DFT results

The open [1-100] step on the (0001) surface of Ti in P6<sub>3</sub>/mmc (unreconstructed, one layer high, from the vicinal (11-29) surface with terraces 6.5 Å wide, mean of two alternating steps) was studied in RPBE on rescaled PBEsol geometries (remark: such dipoles came out smaller than the few measured ones), where its step-edge dipole p<sub>step</sub> per unit cell along the step (positive if the work function drops) equals 0.712 D.
The B step (close-packed, with a triangular microfacet) on the (111) surface of Pt in Fm-3m (unreconstructed, one layer high, from the vicinal (553) surface with terraces 10.4 Å wide) was studied in PBEsol (remark: such dipoles came out smaller than the few measured ones), where its step-edge dipole p<sub>step</sub> per unit cell along the step (positive if the work function drops) equals 0.181 D.
Within LDA on rescaled PBEsol geometries, the surface step with line direction [001] on the (110) plane of Ir in Fm-3m (unreconstructed, one layer high, from the vicinal (430) surface with terraces 9.5 Å wide) (remark: rough, as it depends on the slab's thickness; such dipoles came out smaller than the few measured ones) is found to have a step-edge dipole p<sub>step</sub> per unit cell along the step (positive if the work function drops) of 0.035 D.
Within LDA on rescaled PBEsol geometries, the open [11-2] step on the (111) surface of Ni in Fm-3m (unreconstructed, one layer high, from the vicinal (465) surface with terraces 12.2 Å wide) (remark: such dipoles came out smaller than the few measured ones) is found to have a step-edge dipole p<sub>step</sub> per unit cell along the step (positive if the work function drops) of 0.322 D.